compound; space group; theory; result
Ag7Cu2Sn3; P3m1, trigonal; r2SCAN meta-GGA; density of states within about 0.4 eV of the Fermi level 0.307 states/eV per atom
Ta7Cr; I4/mmm, tetragonal; HSE06 hybrid DFT; energy of formation 0.2 eV/atom